at 0 K, r²SCAN gives PbGeS3 in Cc a max. clamped EO coefficient rij of 11.34 pm/V, a maximum clamped electro-optic figure of merit n³r of 172.6 pm/V and a maximum ratio of clamped n³r to the dielectric constant in the field direction of 12.31 pm/V.
at 0 K, r²SCAN gives Na2SiO3 in Cmc21 a max. clamped EO coefficient rij of 0.40 pm/V, a clamped Pockels figure of merit n³r maximised over direction of 1.4 pm/V and a maximum ratio of clamped n³r to the dielectric constant in the field direction of 0.23 pm/V.